Simulation summary

[PBEsol] Nb4B2SnAs in P-6m2: ΔEf = -0.63 eV atom⁻¹
[PET-MAD-S 1.6 (machine-learned potential)] ordered AlP0.8As0.2 in Imm2 (remark: without LO-TO splitting): highest-frequency Γ mode without LO–TO splitting = 453 cm^-1